Computed values

α-quartz SiO2 (P3221), interstitial O, charge -1, spin 1/2, about C1 symmetry, nucleus: O with 2 Si at 1.59 to 1.62 Å, 4.45 Å from the atom with the most spin
functional: DFT-HSE06
net p spin on the atom (in its PAW sphere): 0.009 electrons

baddeleyite-type HfO2, H–Si complex (H_i–Si_Hf), charge 0, spin 1/2, about C1 symmetry, nucleus: O with 1 Si at 1.64 Å and 2 Hf at 2.11 to 2.21 Å, 1.64 Å from the atom with the most spin
functional: DFT-HSE06
remark: this charge is never the stable one
net p spin on the atom (in its PAW sphere): 0.036 electrons

α-Al2O3 (R-3c), vacancy of Al, charge +3, spin 2, about C1 symmetry, nucleus: O with 1 O at 1.49 Å and 2 Al at 2.08 to 2.15 Å, 2.67 Å from the atom with the most spin
functional: DFT-HSE06
remark: a lower, rearranged state exists; the state is in doubt; the ground state is unsure
net p spin on the atom (in its PAW sphere): 0.068 electrons

beta-Si3N4, Si self-interstitial (Si_i), charge +1, spin 1/2, about S6 symmetry, nucleus: N with 3 Si at 1.73 to 1.74 Å, 3.25 Å from the atom with the most spin, mean of 6 alike
functional: DFT-HSE06
net p spin on the atom (in its PAW sphere): 0.008 electrons